{"compound": "tetragonal NiIn2Bi2", "space_group": "No. 107", "method": "LDA", "electronic density of states near the Fermi level (within about 0.2 eV) [states/eV per atom]": 0.536}
{"compound": "orthorhombic KYPt2Sb2", "space_group": "No. 25", "method": "revPBE", "electronic density of states near the Fermi level (within about 0.2 eV) [states/eV per atom]": 0.336}
{"compound": "rhombohedral NiCu5Al2", "space_group": "No. 166", "system": "-3% biaxial (11-20) strain at constant perpendicular cell length", "method": "LDA", "electronic density of states near the Fermi level (within about 0.2 eV) [states/eV per atom]": 0.298}
{"compound": "monoclinic CaAgZn", "space_group": "No. 12", "system": "under biaxial strain of -0.75% in the (001) plane", "method": "WC", "electronic density of states near the Fermi level (within about 0.2 eV) [states/eV per atom]": 0.550, "strain energy [meV/atom]": 0.888, "average in-plane stress (tensile positive) [GPa]": -0.889}
{"compound": "orthorhombic ScNbH2", "space_group": "No. 47", "system": "under biaxial strain of +1.2% in the (100) plane", "method": "r²SCAN", "electronic density of states near the Fermi level (within about 0.2 eV) [states/eV per atom]": 0.381}
{"compound": "BiTaSe4", "space_group": "Cmmm", "method": "LDA", "electronic density of states near the Fermi level (within about 0.2 eV) [states/eV per atom]": 0.236}
{"compound": "L12 Pt3Fe", "measured": "ordered moment 3.3 μB (for Fe)", "method": "WC", "electronic density of states near the Fermi level (within about 0.2 eV) [states/eV per atom]": 1.136, "mean Fermi velocity ⟨vF⟩ [10⁵ m/s]": 3.202, "spin polarization around the Fermi energy [%]": -36.86, "maximum atom-resolved spin moment [Bohr magnetons]": 3.198}
{"compound": "tetragonal NaPbAs", "space_group": "No. 129", "method": "RPBE", "electronic density of states near the Fermi level (within about 0.2 eV) [states/eV per atom]": 0.326}
{"compound": "cubic Au3Zn", "space_group": "No. 221", "method": "LDA", "electronic density of states near the Fermi level (within about 0.2 eV) [states/eV per atom]": 0.300, "mean Fermi velocity ⟨vF⟩ [10⁵ m/s]": 10.22, "arithmetic mean of the Voigt and Reuss shear moduli [GPa]": 28.16, "VRH Young's modulus [GPa]": 80.25, "elastic modulus C11 [GPa]": 193.7, "elastic modulus C12 [GPa]": 170.7}
{"compound": "tetragonal Ga2S2Te", "space_group": "No. 139", "method": "PBE+D3", "electronic density of states near the Fermi level (within about 0.2 eV) [states/eV per atom]": 0.650}
{"compound": "tetragonal Ba3Hf3Al2N2", "space_group": "No. 115", "method": "r²SCAN+rVV10", "electronic density of states near the Fermi level (within about 0.2 eV) [states/eV per atom]": 0.623}
{"compound": "rhombohedral Bi2RuFeO6", "space_group": "No. 146", "system": "+1.6% [0001] uniaxial strain", "method": "PBE", "electronic density of states near the Fermi level (within about 0.2 eV) [states/eV per atom]": 0.668, "spin polarization around the Fermi energy [%]": 1.14, "maximum atom-resolved spin moment [Bohr magnetons]": 3.682, "strain energy [meV/atom]": 0.536, "uniaxial tensile stress (negative in compression) [GPa]": 1.045}
{"compound": "trigonal AgIn", "space_group": "No. 164", "system": "under biaxial strain of +3% in the (0001) plane", "method": "r²SCAN", "remark": "doubtful: the k-mesh, or the interpolation on it, may be too coarse", "electronic density of states near the Fermi level (within about 0.2 eV) [states/eV per atom]": 0.336, "mean Fermi velocity ⟨vF⟩ [10⁵ m/s]": 10.12}
{"compound": "C54 titanium disilicide", "space_group": "No. 70", "method": "MS2", "electronic density of states near the Fermi level (within about 0.2 eV) [states/eV per atom]": 0.356}
{"compound": "hexagonal close-packed tin", "system": "at 3 GPa", "method": "WC", "electronic density of states near the Fermi level (within about 0.2 eV) [states/eV per atom]": 0.481}
{"compound": "rhombohedral TiNbCN", "space_group": "No. 160", "system": "constrained to the CrNbCN lattice", "method": "LDA (VWN)", "electronic density of states near the Fermi level (within about 0.2 eV) [states/eV per atom]": 0.353}